First-principles data

compound	space group	case	functional	work function Φ [eV]
(100)-oriented CuHfSi$_2$ surface	P4/nmm, tetragonal	5.5 Å thick layer	r²SCAN+SOC	4.4
(110)-oriented AlCu$_4$Y$_5$ surface	P4/mmm, tetragonal	4.9 Å thick layer	GGA-PBEsol	3.2